DFT results

COOH adsorbed on Mo(110) precovered with 4.5 N(CH3)2 per nm², 1.12 nm² cell
functional: rev-vdW-DF2
remark: the layer rearranges into a higher form than its reference, and a lower one may exist
nearest surface Mo distance from adsorbate O: 2.15 Å
nearest surface Mo distance from adsorbate C: 2.13 Å
max. O-C bond length (adsorbate): 1.37 Å
oxygen–hydrogen bond length in the adsorbate: 0.98 Å

rutile-structured TiO2 with Ga-for-Ti and Cl-for-O substitutions (1 and 1, respectively, per 16-f.u. supercell), lowest arrangement found, stress-free, space group Cm, the ideal rutile cell's axes a ≤ b
functional: PBEsol
remark: the same calculation in r2SCAN+rVV10 missed its lab check; the rutile cell can't hold a distortion that may lower it; the cell is polar, so this may be a frozen ferroelectric's response; undoped rutile TiO2 comes out much too soft
soft-mode wavenumber along a: 67 1/cm
soft-mode frequency ωs in the b direction: 67 1/cm
polar soft-mode frequency ωSM along c: 57 1/cm
relative contribution of the soft mode to the lattice dielectric constant along a: 0.24
Δε_soft/ε_ion along b: 0.24
c-axis soft-mode contribution normalized to the c-axis ionic dielectric constant: 0.54

clean wurtzite ZnO(10-10) surface, etch step *OH + *OH → *O + H2O(g) (H2O forming from OH and a neighbouring OH; once the site has reacted with 2 HF), 1.34 nm² cell
functional: RPBE//r²SCAN+rVV10
remark: not checked against measurements; a better way to the gas may need less; a higher saddle may lie on the way; includes a rearrangement after desorption; the initial surface may have a lower form
effective activation energy Ea,eff (largest rise from any state to any subsequent state, desorption included): 1.79 eV

MgZnO2:Sb (space group Pmc2₁) with Sb substituting 12.5% of Zn, [Sb_Zn] = 2.6×10²¹ cm⁻³, ordered alloy, periodic array of neutral dopants, at the undoped r2SCAN lattice, site symmetry m, no spin-orbit coupling
functional: HSE06 on r²SCAN geometries
remark: not checked against measurements; the host is distorted throughout the cell; another form is close in energy, and other methods may prefer it
theoretical mean energy of the second-lowest majority-spin impurity band in the gap above the valence band edge: 3.56 eV
theoretical bottom of the second-lowest majority-spin impurity band in the gap above the valence band edge: 3.35 eV
theoretical top of the second-lowest majority-spin impurity band in the gap above the valence band edge: 3.72 eV
fractional occupancy of the second-lowest impurity band in the band gap, majority spin: 100 %
fraction of the second-lowest majority-spin impurity band in the gap localized on Sb: 53 %
proportion of the second-lowest in-gap impurity band localised on the neighbours of Sb (majority spin): 29 %

Ru(0001), with a quarter layer of O in hcp hollows (2×2), Ru atom (bonded to H and 5 C, and to O and 3 Ru of the surface) of intact adsorbed (benzene)(1,3-cyclohexadiene)ruthenium, coverage 0.99 per nm²
functional: r²SCAN on r²SCAN+rVV10 geometries
remark: partly dissociated, with a bond stretched by over 18%; at best metastable, as a reacted form is lower
ground-state QTAIM charge of Ru: 0.56 e
final-state Bader charge of Ru, including the core-hole charge: 0.23 e
core-hole-induced increase in the adsorbate's Bader electron count (overestimates CT): 0.96

GaP, Nb_Ga
functional: r2SCAN
remark: the spin is unsure
unpaired electron count at charge +2: 0.0
unpaired electron count at charge +1: 1
unpaired electron count at charge 0: 2
m_loc(Nb), q = +1, PAW-sphere projection: 0.68 Bohr magnetons
m_loc(Nb), q = 0, PAW-sphere projection: 1.24 Bohr magnetons

the gas-phase protolysis SiH3N(CH3)2 + HBr → SiH2BrN(CH3)2 + H2
functional: transition-state theory with Eckart tunneling on r²SCAN-D4//ωB97X-D3(BJ)
remark: the same calculation in ωB97M-V missed its lab check on rates
log10 k at 100 °C (high-pressure limit, k in cm³ molecule⁻¹ s⁻¹): -25.6
log10 k at 200 °C (high-pressure limit, k in cm³ molecule⁻¹ s⁻¹): -23.0
log10 k at 300 °C (high-pressure limit, k in cm³ molecule⁻¹ s⁻¹): -21.3
log10 k at 400 °C (high-pressure limit, k in cm³ molecule⁻¹ s⁻¹): -20.1

α-cristobalite SiO2(101) with 4.9 NH2 per nm², etch step (*O)3Si(OH) + H2O(g) → (*O)2Si(OH)2 + *OH (H2O breaking the Si-O back bond, with a neighbouring group of the surface as the proton's relay), 1.63 nm² cell
functional: rev-vdW-DF2//r²SCAN+rVV10
remark: r2SCAN+rVV10 missed its lab check on barriers; a higher saddle may lie on the way; the surface is metastable, as it has a lower form
activation barrier relative to the adsorbed reactants: 1.70 eV
TS energy relative to isolated reactants: 1.19 eV
backward barrier: 1.15 eV

amorphous InGaZnO_x (In/Ga/Zn molar ratio 2/3/1), In atom (bonded to 6 O; 3.13 Å from the defect) at interstitial H (charge -1; as a hydroxyl; nearest metals Ga at 2.3 Å, In at 2.7 Å, In at 2.8 Å, In at 3.1 Å and Ga at 3.2 Å)
functional: HSE06 on r²SCAN geometries
remark: such values missed their lab check, which had only other elements; a learned potential made the glass; it may ionize in a larger cell; metals trap two of the electrons, and in HSE06 such forms are almost never as stable as charge +1
¹¹⁵In C_Q: 194 MHz

Ga-Zn-O in the amorphous phase (Ga:Zn at. ratio 5:1), O atom (neighbours Ga at 1.92 Å (which has 5 O), Ga at 1.96 Å (5 O), Zn at 1.96 Å (4 O), Zn at 2.18 Å (4 O); 2.53 Å from the defect) at interstitial H (charge -1; as H on metal; nearest metals Zn at 1.7 Å, Ga at 1.7 Å, Zn at 2.8 Å, Ga at 3.1 Å and Ga at 3.1 Å)
functional: LAK ΔSCF on r²SCAN geometries
remark: not checked against measurements; a learned potential made the glass; usually not the lowest form at this charge; without the cell's charged background, about 0.2 eV higher per unit of positive charge
oxygen 1s core-level binding energy minus its mean value in the film without defects: -0.90 eV

free-standing Hf0.5Zr0.5O2 slab (parent phase: polar orthorhombic Pca21, orientation: (111), cation layers: 5), polar axis c, Hf and Zr in alternate planes, with 2 × (OH⁻ added on the positive face and H⁺ added on the negative face) per 45 Å² cell
functional: LDA on r²SCAN+rVV10 geometries
remark: not checked against measurements; sensitive to the arrangement of H
E_vac at the face with positive polarisation charge referenced to E_vac at the face with negative polarisation charge: 0.04 eV

In-Zn-O in the amorphous phase (In:Zn at. ratio 2:1), In atom (bonded to 5 O; to 6 O without the defect; 1.80 Å from the defect) at an O vacancy with one H 3.7 Å away (charge -1; as H on metal; the missing O was bonded to 1 In and 2 Zn; the metals nearest to the vacant site are Zn at 1.7 Å, In at 1.8 Å, Zn at 1.8 Å, Zn at 3.0 Å and In at 3.4 Å)
functional: r2SCAN
remark: not checked against measurements; a learned potential made the glass; it may ionize in a larger cell; metals trap two of the electrons, and in HSE06 such forms are almost never as stable as charge +1; without the cell's charged background, about 0.2 eV higher per unit of positive charge; with the core hole its sign may differ
In 1s binding energy shift in the initial-state approximation, relative to the In mean in the pristine film: 0.42 eV
initial-state indium 1s core-electron binding energy minus that of the same atom without the defect: 0.27 eV

a-HfO2-coated a-SiO2, Hf atom (bonded to 1 H at 1.97 Å, 5 O at 1.98 to 2.36 Å and 1 Si at 2.79 Å; bonded to the added H; 1.3 Å into the amorphous HfO2 from the interface) at an O vacancy with added H (charge -1; 1.6 Å into the amorphous HfO2 from the interface) in a stack
functional: PBEsol ΔSCF on HSE06 geometries
remark: atoms' shifts narrowly missed their lab check; one small model of the interface; includes a wider rearrangement of the stack; atoms move off their sites; the frozen core made Hf's shifts 21% too large in test molecules
ΔEB(Hf 4f) referenced to the average line position inside the a-HfO2 layer without the defect: -0.82 eV
initial-state Hf 4f CLS vs. the mean line of the defect-free a-HfO2 interior: -0.68 eV
final-state contribution to the Hf 4f core-level shift relative to the mean line inside defect-free amorphous HfO2: -0.14 eV

Si, F_Si, neutral, 1 unpaired electron, F relaxed off the site, like an interstitial beside a vacancy
functional: HSE06 (partly with r²SCAN force constants) + T-matrix
remark: not checked against measurements; leaves out scattering by the defect's spin or reorientation; rough, as its spin state depends on the k-points; rough, as an atom is too loosely held to be harmonic
frequency of the lowest phonon-scattering resonance, sharp or broad, determined from scattering phase shifts: 2.1 THz

In-Ga-O in the amorphous phase (In:Ga at. ratio 1:2), O atom (bonded to 2 In and 2 Ga; 3.82 Å from the defect) at an O vacancy holding one H (charge -1; as H on metal; the missing O was bonded to 3 In and 1 Ga; nearest metals Ga at 1.8 Å, In at 2.2 Å, In at 2.4 Å, In at 2.7 Å and Ga at 2.8 Å)
functional: r2SCAN
remark: such values missed their lab check; a learned potential made the glass; metals trap two of the electrons, and in HSE06 such forms are almost never as stable as charge +1; includes a lasting rearrangement of the glass
¹⁷O quadrupolar coupling constant C_Q: -3.11 MHz
quadrupolar asymmetry parameter ηQ: 0.59

rhombohedral perovskite LaAlO3, N_O-V_O complex, charge +3
functional: r2SCAN
remark: such values missed their lab check
initial-state ΔBE(O 1s) vs. defect-free crystal (single atom at r = 1.6 Å from defect center): 2.70 eV
initial-state ΔBE(O 1s) vs. defect-free crystal (single atom at r = 2.4 Å from defect center): 0.70 eV
initial-state ΔBE(O 1s) vs. defect-free crystal (single atom at r = 2.8 Å from defect center): 0.83 eV
initial-state ΔBE(O 1s) vs. defect-free crystal (single atom at r = 2.9 Å from defect center): 0.62 eV
initial-state ΔBE(O 1s) vs. defect-free crystal (single atom at r = 3.0 Å from defect center): 0.28 eV
initial-state ΔBE(O 1s) vs. defect-free crystal (single atom at r = 3.2 Å from defect center): 0.67 eV